- free-standing (001) slab of polar orthorhombic (Pca21) Hf0.5Zr0.5O2 with 4 cation layers, bulk polarization along c, layer-by-layer Hf/Zr ordering, no adsorbates, face labels follow the as-cut polarization: one-shot HSE06 on r2SCAN+rVV10 orbitals and geometries (remark: not checked against measurements; the film left that phase as it relaxed, and what it became depends on the search; the k-mesh can miss a band edge) ionization potential of the positively poled surface 8.11 eV, E_vac − E_VBM at the negative polar surface 8.11 eV, electron affinity of the positive polar surface 2.77 eV, electron affinity (negative polarization face) 2.77 eV, calculated band gap (counting any surface states) 5.3 eV
- a free-standing (-111) film of 5 cation layers cut from monoclinic (P21/c) HfO2, with 1 × (O added as a peroxide) on each face per 44 Å² cell: one-shot HSE06 on r2SCAN+rVV10 orbitals and geometries (remark: not checked against measurements; the k-mesh can miss a band edge) ionization energy averaged over both surfaces 8.02 eV, depth of the conduction band minimum below the vacuum level, averaged over both faces 2.44 eV, calculated band gap (counting any surface states) 5.6 eV
- substrate-free ZrO2 film 4 cation layers thick, cut parallel to the (110) plane of the monoclinic P21/c crystal, before adsorption: one-shot HSE06 on r2SCAN+rVV10 orbitals and geometries (remark: not checked against measurements; the k-mesh can miss a band edge) ionization energy averaged over both surfaces 6.96 eV, depth of the conduction band minimum below the vacuum level, averaged over both faces 1.55 eV, calculated band gap (counting any surface states) 5.4 eV
- a free-standing (100) film of 5 cation layers cut from α-PbO2-type (Pbcn) TiO2, indexed on a 4.5 × 5.5 × 4.9 Å cell, bare: one-shot HSE06 on r2SCAN+rVV10 orbitals and geometries (remark: not checked against measurements; the k-mesh can miss a band edge) ionization energy averaged over both surfaces 8.83 eV